DFT results

## orthorhombic SPF₃ (Pnma, #62)
r2SCAN+D3(BJ) results
formation enthalpy: -0.85 eV atom⁻¹

## CaPb2O5 (P-1)
PBEsol results
formation enthalpy: -1.49 eV atom⁻¹